With r2SCAN+U, we obtain for quadruple perovskite Fe₄Cu₃NdO₁₂ a constant-volume specific heat capacity at 298 K of 0.508 kJ/(kg K).

Calculations on MnBi₂F₁₂ in P1, No. 1 with r2SCAN+U yield a constant-volume specific heat capacity at 298 K of 0.445 kJ/(kg K).

With r2SCAN, we obtain for Ca₂OTe in P4/nmm, No. 129 a constant-volume specific heat capacity at 298 K of 0.403 kJ/(kg K).

With r2SCAN+U, we obtain for MnNiAg₂O₄ in P2/m, No. 10 a constant-volume specific heat capacity at 298 K of 0.397 kJ/(kg K).

Calculations on CaAl4O7 in C2/c with r2SCAN yield a constant-volume specific heat capacity at 298 K of 0.762 kJ/(kg K).

With r2SCAN+rVV10, we obtain for AlCuTe₂ in I4̄2d, No. 122 a constant-volume specific heat capacity at 298 K of 0.271 kJ/(kg K).

With r2SCAN+rVV10, we obtain for AuAsSe in Pca21 a constant-volume specific heat capacity at 298 K of 0.203 kJ/(kg K).

With r2SCAN, we obtain for diaspore (AlO₂H) a constant-volume specific heat capacity at 298 K of 0.865 kJ/(kg K).

Calculations on CoS₂O₈ in C2/m, No. 12 with r2SCAN+U+rVV10 yield a constant-volume specific heat capacity at 298 K of 0.685 kJ/(kg K).

With r2SCAN, we obtain for AgCuIn2S4 in I-4 a constant-volume specific heat capacity at 298 K of 0.348 kJ/(kg K).

With r2SCAN+U, we obtain for VCrSrO₅ in C2/c, No. 15 a constant-volume specific heat capacity at 298 K of 0.551 kJ/(kg K).

Calculations on ordered SrTe₀.₂₅S₀.₇₅ in R3̄m, No. 166 with r2SCAN+rVV10 yield a constant-volume specific heat capacity at 298 K of 0.332 kJ/(kg K).

With r2SCAN, we obtain for Ho₂O₂Se in P3̄m1, No. 164 a constant-volume specific heat capacity at 298 K of 0.244 kJ/(kg K).

Calculations on KCu2(SO4)2(OH)2 in C2/m with r2SCAN yield a constant-volume specific heat capacity at 298 K of 0.682 kJ/(kg K).

With r2SCAN, we obtain for SrB₅O₇F₃ in Cmc2₁, No. 36 a constant-volume specific heat capacity at 298 K of 0.707 kJ/(kg K).

With r2SCAN, we obtain for YMgGaS4 in Imma a constant-volume specific heat capacity at 298 K of 0.509 kJ/(kg K).